When ordered Hg0.5Zn0.5Se (space group Pmn21) is calculated with r2SCAN+rVV10, the electron mass parallel to the a-axis is 0.052 m₀, the electron mass parallel to the b-axis is 0.055 m₀ and the electron m* (∥ c) is 0.064 m₀. We ran r2SCAN on NaNd3GeS7 (space group P63) and found that its electron effective mass in the ab plane is 1.3 m₀ and its electron m* (∥ c) is 0.60 m₀. We ran r2SCAN+U on maricite sodium iron phosphate and found that its electron mass parallel to the a-axis is 1.1 m₀, its electron m* (∥ c) is 1.2 m₀ and its electron mass parallel to the b-axis is 1.2 m₀. When Tl3YSc2Se6 (space group C2/m) is calculated with r2SCAN+rVV10, the electron effective mass along a direction 2° from [100] is 0.78 m₀, the electron mass parallel to the b-axis is 0.79 m₀ and the electron effective mass at 2° from the normal to the ab plane is 8.0 m₀. When Mn4(C2O4)(PO4)2·2H2O (space group P21/c) is calculated with r2SCAN+U+rVV10, the electron m* (∥ c) is 31 m₀. When SiOCl2 (space group P-1) is calculated with r2SCAN+rVV10, the electron effective mass at 15° from the normal to the bc plane is 0.46 m₀, the conduction-band effective mass at 16° to the b direction is 0.59 m₀ and the electron effective mass at 11° from the normal to the ab plane is 0.64 m₀. We ran r2SCAN on K2B10O14(OH)4·H2O (space group P-1) and found that its electron effective mass along a direction 13° from [100] is 0.54 m₀, its conduction-band effective mass at 13° to the b direction is 0.58 m₀ and its electron effective mass at 6° from the normal to the ab plane is 0.65 m₀. When Sr3LaFe2O8 (space group Amm2) is calculated with r2SCAN+U, the electron mass parallel to the b-axis is 0.15 m₀ and the electron mass parallel to the a-axis is 0.40 m₀. When TlSr2LaS4 (space group P2/m) is calculated with r2SCAN+rVV10, the electron effective mass along [101] is 0.40 m₀, the electron mass parallel to the b-axis is 0.41 m₀ and the electron effective mass along [10−1] is 5.5 m₀. We ran r2SCAN+rVV10 on CsKSnSeS2 (space group C2/m) and found that its electron mass parallel to the b-axis is 0.54 m₀, its electron effective mass at 14° from the c axis is 0.59 m₀ and its electron effective mass at 14° from the normal to the bc plane is 0.97 m₀. When Ag2ZnF5 (space group Cc) is calculated with r2SCAN, the electron mass parallel to the b-axis is 5.0 m₀, the electron effective mass at 9° from the c axis is 12 m₀ and the electron effective mass at 9° from the normal to the bc plane is 27 m₀. We ran r2SCAN on Sm5O4(SeO3)2Cl3 (space group C2/m) and found that its electron mass parallel to the b-axis is 1.0 m₀, its electron effective mass at 2° from the normal to the ab plane is 1.7 m₀ and its electron effective mass along a direction 2° from [100] is 13 m₀. When HfCl4 (hafnium tetrachloride) (space group P2/c) is calculated with r2SCAN+rVV10, the electron m* (∥ c) is 2.0 m₀, the electron mass parallel to the b-axis is 4.5 m₀ and the electron effective mass perpendicular to the bc plane is 5.4 m₀. We ran r2SCAN+U on Ni(SO4)2 (space group R3) and found that its electron effective mass in the ab plane is 10 m₀ and its electron m* (∥ c) is 9.9 m₀. We ran r2SCAN on Cs2Zn(SO4)2·6H2O (space group P21/c) and found that its electron effective mass at 5° from the c axis is 0.49 m₀, its electron effective mass at 5° from the normal to the bc plane is 0.51 m₀ and its electron mass parallel to the b-axis is 0.52 m₀. When YU2O6 (space group Imm2) is calculated with r2SCAN+U, the electron m* (∥ c) is 2.9 m₀, the electron mass parallel to the b-axis is 4.9 m₀ and the electron mass parallel to the a-axis is 18 m₀. When HfGeO4 (space group I41/amd) is calculated with r2SCAN, the electron effective mass in the ab plane is 0.56 m₀ and the electron m* (∥ c) is 0.40 m₀. When C9H12N2O3 (space group P-1) is calculated with r2SCAN+rVV10, the electron m* at 5° relative to [01−1] is 4.8 m₀, the electron m* at 4° relative to [011] is 14 m₀ and the electron effective mass at 5° from the normal to the bc plane is 22 m₀. We ran r2SCAN+U+rVV10 on Cs2Mn3Br8 (space group C2/m) and found that its electron mass parallel to the b-axis is 0.39 m₀, its electron mass parallel to the a-axis is 0.49 m₀ and its electron effective mass perpendicular to the ab plane is 0.52 m₀. When Cu2NiSn3S8 (space group R-3m) is calculated with r2SCAN, the electron effective mass in the ab plane is 0.72 m₀ and the electron m* (∥ c) is 0.79 m₀. When Li4PbFeO6 (space group C2) is calculated with r2SCAN+U, the electron effective mass along a direction 5° from [100] is 2.8 m₀, the electron effective mass at 5° from the normal to the ab plane is 3.1 m₀ and the electron mass parallel to the b-axis is 4.8 m₀. We ran r2SCAN+rVV10 on Ba2BiInTe5 (space group Cmc21) and found that its electron mass parallel to the a-axis is 0.13 m₀, its electron m* (∥ c) is 0.24 m₀ and its electron mass parallel to the b-axis is 0.47 m₀. We ran r2SCAN on Pr2O2Se (praseodymium oxyselenide) (space group P-3m1) and found that its electron effective mass in the ab plane is 0.57 m₀ and its electron m* (∥ c) is 0.83 m₀. We ran r2SCAN on Ce5Gd2O13 (space group R3m) and found that its electron effective mass in the ab plane is 8.2 m₀. When ordered Cs2Te0.5Se0.5 (space group P4/mmm) is calculated with r2SCAN+rVV10, the electron effective mass in the ab plane is 0.36 m₀ and the electron m* (∥ c) is 0.34 m₀. We ran r2SCAN on Y4N2S3 (space group C2/m) and found that its electron mass parallel to the b-axis is 0.47 m₀, its electron effective mass along a direction 6° from [100] is 2.2 m₀ and its electron effective mass at 6° from the normal to the ab plane is 8.1 m₀. We ran r2SCAN+U+rVV10 on KWCl6 (space group C2/c) and found that its electron mass parallel to the b-axis is 4.0 m₀, its electron m* at 11° relative to [101] is 11 m₀ and its electron m* at 10° relative to [10−1] is 31 m₀. We ran r2SCAN+rVV10 on AuIn5Te8 (space group C2) and found that its electron effective mass at 5° from the normal to the ab plane is 0.12 m₀, its electron effective mass along a direction 5° from [100] is 0.13 m₀ and its electron mass parallel to the b-axis is 0.18 m₀. When BaLa3Cr3TiO12 (space group P2/c) is calculated with r2SCAN+U, the electron m* (∥ c) is 1.3 m₀. We ran r2SCAN on Tb3NS3 (space group Pnma) and found that its electron mass parallel to the b-axis is 0.27 m₀, its electron m* (∥ c) is 0.89 m₀ and its electron mass parallel to the a-axis is 1.2 m₀. When Ca2PuO5 (space group C2/c) is calculated with r2SCAN, the electron effective mass at 13° from the normal to the bc plane is 18 m₀ and the electron mass parallel to the b-axis is 27 m₀. When CaNiAs2O7 (space group P21/c) is calculated with r2SCAN+U, the electron m* at 3° relative to [101] is 0.55 m₀, the electron m* at 18° relative to [10−1] is 0.66 m₀ and the electron mass parallel to the b-axis is 0.68 m₀.